First-principles data

1. amorphous InGaZnO4 (cooled at 3 K/ps), O atom (of a hydroxyl; neighbours Ga at 1.87 Å (which has 4 O), Zn at 2.00 Å (4 O); H at 0.989 Å; 0.99 Å from the defect) at interstitial H (charge +1; as a hydroxyl; nearest metals Ga at 2.3 Å, Zn at 2.4 Å, Zn at 2.5 Å, Ga at 2.6 Å and Zn at 3.2 Å), 1 eV broadening, energy scale calibrated to ZnO's measured peak: r2SCAN with a full core hole (remark: not checked against measurements; a learned potential made the glass) O K-edge XANES peak height (absolute cross section, peak 1 of 3) 1.17 Mb, O K-edge absorption cross section at the 2nd of 3 peaks 1.21 Mb, O K-edge NEXAFS cross section at the 3rd of 3 maxima 0.42 Mb